orthorhombic PtGeTe (Pca21, #29) was studied in PET-MAD-S 1.6 (machine-learned potential) (remark: without LO-TO splitting), where its highest zone-center phonon equals 225 cm-1.